DFT results

* cubic ScZrRuCo in F-43m, no. 216: DFT (PBEsol) calculated band gap E$_g$ 0.0 eV